DFT (PBEsol) run on 2H-SiC, (0001) biaxial strain, ε = +3% finished: lowest zone-center optical phonon frequency (negative if imaginary) = 254.0 cm^-1, ⟨ε∞⟩ = 7.252, zero-frequency electronic refractive index (directional average) = 2.693, extraordinary minus ordinary refractive index = 0.021; vs measured: unstrained SiC (2H, P63mc): electronic permittivity 6.84 (along c), refractive index 2.6686 (at 500 nm); unstrained SiC (moissanite, P63mc): size of the birefringence 0.043 (synthetic)
PET-OMat-S (machine-learned potential) run on PdNiSi4 (space group R-3m) finished: lowest zone-center optical phonon frequency (negative if imaginary) = 60.22 cm^-1